First-principles data

the gas-phase oxidative addition IrCp(CO) + HCl → IrHCpCl(CO) | ωB97X-D3(BJ) | charge on the iridium centre in the product by Hirshfeld partitioning 0.15 e
formation of IrH(Me-amd)Cl(CO)2 from Ir(Me-amd)(CO)2 and HCl by gas-phase oxidative addition, Me-amd: N,N'-dimethylacetamidinate | ωB97X-D3(BJ) (remark: the path may end in a higher isomer of the product) | charge on the iridium centre in the product by Hirshfeld partitioning 0.21 e
gas-phase oxidative addition Ir(EtCp) + CH3OH → IrH(CH3O)(EtCp) | ωB97X-D3(BJ) | charge on the iridium centre in the product by Hirshfeld partitioning 0.17 e
gas-phase oxidative addition Ir(C2H4)(acac) + H2O → IrH(C2H4)(acac)(OH), acac: acetylacetonate | ωB97X-D3(BJ) | charge on the iridium centre in the product by Hirshfeld partitioning 0.30 e
oxidative addition reaction IrCl(CO)3 + H2O → IrH(OH)Cl(CO)3 in the gas phase | ωB97X-D3(BJ) | charge on the iridium centre in the product by Hirshfeld partitioning 0.18 e